MnCu<sub>3</sub>Al<sub>4</sub> in #123, neutral V<sub>Cu</sub> center (next to 8 Al, 5 Cu and 1 Mn), 32 atoms per supercell, pure elements as reference by MACE-MPA-0 (machine-learned potential) → formation energy 0.3 eV